First-principles data

Compound	Symmetry	Functional	Nearest-neighbour bond length d(N–H) [Å]	Nearest-neighbour bond length d(C–H) [Å]	Nearest-neighbour bond length d(C–N) [Å]	Nearest-neighbour bond length d(H–Br) [Å]	Nearest-neighbour bond length d(Cu–Br) [Å]
C<sub>8</sub>H<sub>12</sub>Br<sub>4</sub>CuN<sub>6</sub>	P2<sub>1</sub>/c	r²SCAN+rVV10	1.02	1.08	1.32	2.34	2.43